the reaction cyclo[C(CH(CH3)2)CHCHC(CH3)(O)CHCH]* → cymene* + O* on Ru(10-11) (cymene: p-cymene) was studied in r2SCAN+rVV10//rev-vdW-DF2 (remark: not checked against measurements), where its reaction energy (each species adsorbed separately) equals -1.24 eV.